Calculated properties

Calculations on vacancy-compensated La-doped Pca2₁ Hf₀.₅Zr₀.₅O₂, La on 6.25% of cation sites and vacancies on 1.56% of O sites (clamped to the polar phase's (001) plane at +2% biaxial strain, in its own lowest orientation, one quasi-random Hf15Zr15La2O63 cell) with DFT-r2SCAN (remark: not checked against measurements) yield a shortest lattice parameter of the pseudocubic cell of 5.028 Å, a b_pc (a_pc ≤ b_pc ≤ c_pc) of 5.179 Å and a length of the longest pseudocubic cell edge of 5.404 Å.
Calculations on a C atom (bonded to 3 H and C) of gaseous N,N'-dimethylacetamidine (HMe-amd) (isolated molecule) with RPBE ΔSCF on r²SCAN+rVV10 geometries yield a binding energy E_b of the carbon 1s level with respect to the vacuum level on a scale anchored to one measured peak of 290.83 eV and a C 1s chemical shift referenced to the carbon atom bonded to 4 H in the free CH₄ molecule of -0.01 eV.
With r²SCAN-D4//ωB97X-D3(BJ), we obtain for dissociative electron attachment to gas-phase AlClBr₂ yielding Br⁻ and AlClBr (remark: not checked against measurements) a 0 K thermochemical threshold energy of 0.83 eV.
With rev-vdW-DF2 on r²SCAN+rVV10 geometries, we obtain for one Ne atom on free-standing monolayer h-BN with a six-atom hole (one ring) whose 6 rim atoms each carry one H (remark: r2SCAN+rVV10 missed its lab check on the few such cases measured) a physisorption energy E_phys (negative if exothermic) of -0.036 eV.
Calculations on the reaction [Ru(H₂O)₆]³⁺ + C₂H₆O₇P₂²⁻ ⇌ [Ru(C₂H₆O₇P₂)(H₂O)₄]⁺ + 2 H₂O in aqueous solution (ligand, in any protonation state: 1-hydroxyethane-1,1-diphosphonate) with r²SCAN-D4/SMD//B3LYP-D4 with 12 explicit outer waters (remark: the same calculation in ωB97M-V/SMD missed its lab check; the method's mean absolute error on like measurements is 1.9 log units) yield a base-10 logarithm of the binding constant K at 25 °C of 9.6.
Calculations on the I2 stacking fault on (0001) in a random wurtzite Al0.833Y0.167N alloy (without segregation) with HSE06 on r²SCAN geometries (remark: the same calculation in r2SCAN missed its lab check; one plane may not have kept its fault) yield a stacking fault energy (SFE) of 347 mJ/m².
Calculations on a substitutional Ta impurity in diamond cubic Si (charge -1, 2 unpaired electrons) with DFT-r2SCAN yield a tantalum–silicon distance for the 4 closest silicon neighbors of 2.49 Å and a Ta–Si stretching force constant for the 4 nearest Si neighbors of 10.0 eV/Å².
Calculations on gaseous CuCl(N2) (name: chloro(dinitrogen)copper) with ωB97X-D3(BJ) yield an interatomic distance d(Cu-Cl) of 2.079 Å, a center–ligand internuclear distance R(Cu–N) of 1.868 Å and a Cl–Cu–N valence angle of 180 degrees.
With ωB97M-V//ωB97X-D3(BJ), we obtain for the gas-phase dissociative ionization e⁻ + Ru(allyl)(cod) → Ru(allyl) + cod⁺ + 2 e⁻ (cod: 1,5-cyclooctadiene) (remark: not checked against measurements) a 0 K thermochemical threshold energy of 11.46 eV.
With r²SCAN+rVV10, we obtain for one N2 molecule in a-SiO₂ with a low mass density (at one cell's lowest site, centred 3.26 Å from the nearest atom of the undisturbed glass, closest contact N to O 3.17 Å, at rest) (remark: the glass is a bond-switching model) a q_Bader(molecule) of -0.01 e, a molecular bond length of 1.112 Å, a max. glass-atom displacement of 0.02 Å and a glass deformation energy E_def of 0.00 eV.
Calculations on P at the Σ7 (321)[-111] symmetric tilt grain boundary in fcc Rh (substituting for Rh 1.9 Å from the boundary plane, one solute atom per 0.81 nm²) with DFT-r2SCAN (remark: this method missed its lab check) yield a segregation energy relative to a substitutional site in bulk Rh (negative = favorable segregation) of -0.53 eV.
With DFT-HSE06, we obtain for Bi substituting for Mo in free-standing monolayer 2H-MoS₂ (remark: such sites, shapes and spins missed their lab check) a nearest-neighbor distance of the Bi atom (to S) in the -1 charge state of 2.63 Å, a q_Bader(Bi), charge state -1 of 1.38 e, a total spin magnetisation (q = -2) of 1 μ_B, a nearest-neighbor distance of the Bi atom (to S) in the -2 charge state of 2.66 Å and a q_Bader(Bi), charge state -2 of 1.36 e.
With LAK ΔSCF on r²SCAN geometries, we obtain for an O atom (neighbours Ga at 1.88 Å (which has 5 O), Ga at 2.06 Å (5 O), Zn at 2.16 Å (5 O), In at 2.16 Å (5 O); 3.84 Å from the defect) at interstitial H (charge -1; as H on metal; nearest metals In at 1.8 Å, In at 2.2 Å, Ga at 2.9 Å, In at 3.0 Å and Zn at 3.7 Å) in amorphous oxide with a metal composition of In:Ga:Zn = 3:1:1 (remark: not checked against measurements; a learned potential made the glass; usually not the lowest form at this charge; includes a lasting rearrangement of the glass; without the cell's charged background, about 0.2 eV higher per unit of positive charge) an O 1s core-level binding energy shift relative to the O average in the defect-free film of -0.04 eV.
Calculations on BF3 adsorbed on fluorinated rutile TiO2(110), with 5.2 terminal F and 5.2 bridging F per nm² (coverage 0.87 per nm², intact) with RPBE-D3//r²SCAN+rVV10 (remark: not checked against measurements; depends on the slab's thickness; the surface is metastable, as it has a lower form) yield an E_ad (negative values indicate attraction to the surface) of -0.16 eV.
Calculations on a substitutional F impurity at the As site in cubic InAs [F4̄3m, cubic] (neutral, F relaxed off the site, like an interstitial beside a vacancy) with DFT-HSE06 (remark: rough, as a distortion around the defect is nearly unstable) yield a minimum principal value of the onsite force-constant tensor Φ_ii of the fluorine atom of 1.0 eV/Å², an on-site force constant of F along the intermediate principal axis of 1.9 eV/Å² and an on-site force constant of F along the stiffest direction of 7.2 eV/Å².
Calculations on wurtzite GaN with Ca on 33.3% of the cation sites and Ta on 16.7% of the cation sites (stress-free, one quasi-random Ga24Ca16Ta8N48 cell) with DFT (LDA) (remark: the same calculation in r2SCAN+rVV10 missed its lab check) yield a high-frequency relative permittivity ε_∞ perpendicular to c of 6.45 and an ε_∞ parallel to c of 6.64.
With DFT-HSE06, we obtain for an O vacancy in monoclinic HfO₂ (charge +1, spin 1/2, on the O site with 3 Hf at a mean 2.08 Å, about C1 symmetry, nucleus: Hf with 7 O at 2.04 to 2.25 Å, 3.39 Å from the atom with the most spin) a Voronoi atomic spin population ρ of 0.004 electrons and an integrated d spin density inside the atomic PAW sphere of 0.004 electrons.
Calculations on the reaction MoCl5 → MoCl4* + Cl* at a full inhibitor layer of bis(dimethylamino)dimethylsilane (bound by SiMe2(NMe2)2 + H* → SiC4H12N* + C2H7N; 2.3 per nm²) on hydroxylated monoclinic ZrO2(-111), with 4.5 bridging OH per nm² (1.33 nm² cell, gas at 10 Pa) with transition-state theory on HSE06-D3(BJ)//r²SCAN+rVV10 (remark: not checked against measurements; from a constrained structure, not a true saddle; the final products' energy is unknown; the reference layer relaxed to a lower form; with estimated vibrations) yield a log10 of the site-normalized net reaction rate in s⁻¹ at 250 °C, with competing channels neglected of -32.6, a log10 of the site-normalized net reaction rate in s⁻¹ at 400 °C, with competing channels neglected of -25.4 and a log10 of the site-normalized net reaction rate in s⁻¹ at 550 °C, with competing channels neglected of -20.8.
Calculations on an In atom (bonded to 5 O; 3.27 Å from the defect) at an O vacancy holding one H (charge -1; as H on metal; the missing O was bonded to 1 In and 3 Zn; nearest metals In at 1.4 Å, Zn at 2.2 Å, Zn at 2.4 Å, Zn at 3.0 Å and In at 3.2 Å) in amorphous InGaZnO4 with LAK on r²SCAN geometries (remark: such values missed their lab check, which had only other elements; a learned potential made the glass; metals trap two of the electrons, and in HSE06 such forms are almost never as stable as charge +1; includes a lasting rearrangement of the glass) yield a quadrupole coupling constant C_Q of ¹¹⁵In of -188 MHz.
With DFT-r2SCAN, we obtain for substitutional Ca solute on the Ga site at a coherent (111) twin boundary in Ga1 Sb1 [F4̄3m, cubic] (a rotation twin, charge -1) a Bader charge of Ca at the site nearest the fault plane of 1.38 e, a nearest-neighbor distance of Ca on the site nearest the fault plane of 2.932 Å, a QTAIM charge of Ca at a site remote from the fault of 1.38 e and a shortest interatomic distance to Ca at a site far from the fault of 2.935 Å.
Calculations on the isolated neutral Mg–Y diatomic system (lowest electronic state found, classical scattering by the repulsive part of the potential, by centre-of-mass energy) with scalar-relativistic Hartree-Fock (remark: not checked against measurements) yield an elastic momentum-transfer cross section Q_m at 100 eV of 3.85 Å², an elastic momentum-transfer cross section Q_m at 300 eV of 2.05 Å², an elastic momentum-transfer cross section Q_m at 1000 eV of 0.993 Å² and an elastic momentum-transfer cross section Q_m at 3000 eV of 0.457 Å².
Calculations on a substitutional Zn impurity at the Si site in sinoite (Si₂N₂O) (charge -2, atom: N with 2 Si at 1.65 Å and 1 Zn at 1.95 Å, 2.0 Å from the defect) with HSE06 ΔSCF on r²SCAN geometries (remark: such values missed their lab check) yield a N 1s BE shift vs. pristine crystal of -2.86 eV.
Calculations on the abstraction InCl₃(g) + H(g) → InCl₂(g) + HCl(g) with transition-state theory with Eckart tunneling on r²SCAN-D4//ωB97X-D3(BJ) (remark: overstated, as the saddle lies below the reactants) yield a log10 of the bimolecular rate constant in cm³/(molecule·s) at 100 °C (high-pressure limit) of -8.7, a log10 of the bimolecular rate constant in cm³/(molecule·s) at 200 °C (high-pressure limit) of -8.8, a log10 of the bimolecular rate constant in cm³/(molecule·s) at 300 °C (high-pressure limit) of -8.9 and a log10 of the bimolecular rate constant in cm³/(molecule·s) at 400 °C (high-pressure limit) of -9.0.
Calculations on isolated Ti atom on a suspended pristine GaSe monolayer (at the transition state for passing through) with r²SCAN+rVV10 (remark: the highest hop lies on one face, not in the crossing) yield an absolute out-of-plane displacement from the sheet mid-plane of 4.09 Å, a net Bader charge of Ti of 0.84 e, a Ti magnetic moment (Hirshfeld) of 2.69 μ_B, a total spin magnetic moment of 4 μ_B, a distance of closest approach between Ti and Se atoms of 2.68 Å and a deformation energy of the sheet of 0.40 eV.
Calculations on CoH(PF₃)₄(ads) on CoSi(100) with Co/Si termination with rev-vdW-DF2 (remark: this method missed its lab check) yield an adsorption energy, with more negative values meaning stronger binding of -0.72 eV and a formation energy referenced to solid Co and gas-phase HF, PH₃ and H₂ of -8.41 eV.
With DFT-r2SCAN, we obtain for the Σ83 (119)[1-10] symmetric tilt grain boundary in diamond-cubic Ge (remark: not checked against measurements; a lower structure may exist; may depend on the cell's size) an ideal fracture energy referenced to plain, relaxed crystal surfaces of 2.40 J/m^2.
With rev-vdW-DF2//r²SCAN+rVV10, we obtain for the reaction RuO4 → RuO3* + O* on Mo(110), with half a layer of O in threefold hollows (2×1) (1.12 nm² cell) (remark: r2SCAN+rVV10 missed its lab check on barriers; a higher saddle may lie on the way; includes a rearrangement of the surface; other bonds change too; the adsorbed molecule has a nearly broken bond) a barrier height measured from the adsorbed state of 0.40 eV.
Calculations on Sc on Nb's site in Nb [Im-3m] with LAK + defect scattering theory yield a residual resistivity increase per at.% of defects, dilute limit of 2.68 μΩ cm per at.%.
Calculations on a substitutional O impurity in diamond (C) (neutral, 2 unpaired electrons, 1e20 defects/cm³) with PBEsol (partly with r²SCAN force constants) + T-matrix and Boltzmann transport (remark: the same calculation in r2SCAN missed its lab check; leaves out scattering by the defect's spin or reorientation; from a small supercell, whose images affect the defect strongly) yield a κ_ph at 300 K for a 20 nm phonon-boundary scattering length of 64.6 W/m·K, a κ_ph at 300 K for a 100 nm phonon-boundary scattering length of 175 W/m·K and a κ_ph at 300 K for a 1000 nm phonon-boundary scattering length of 378 W/m·K.
Calculations on vacancy-compensated Gd-doped Pca2₁ ZrO₂, Gd on 6.25% of cation sites and vacancies on 1.56% of O sites ((111) film at +1% biaxial strain, one quasi-random Zr30Gd2O63 cell, uniform polarization reversal with oxygen crossing the cation planes, through Pbcm) with HSE06 on r²SCAN+rVV10 geometries (remark: not checked against measurements) yield an activation barrier for ferroelectric switching of 182.0 meV per formula unit.
With r²SCAN-D4/SMD//B3LYP-D4, we obtain for H₂SO₄-mediated Ga–As bond scission in the GaAs model cluster Ga(OH)₂(H₂O)-AsH₂ in water (3 further explicit waters, etchant at 1 mol/L, its parts already together, an alternative to the lowest path found, a path on which the metal first binds the new group) (remark: this method missed its lab check; the vibrations don't confirm a saddle; the metal has fewer neighbors than in many solids, so may react far more easily than its film; the metal may hold too few waters; ωB97M-V's barriers on metals are below measured ones) an activation free energy at 25 °C (largest rise from the reactants or any earlier minimum) of 63.6 kJ/mol.
With B2GP-PLYP-D3(BJ)//ωB97X-D3(BJ), we obtain for SiH₂(NCO) → SiH₂ + NCO (gas phase) (remark: not checked against measurements) a ΔE_diss(0 K) of 4.18 eV.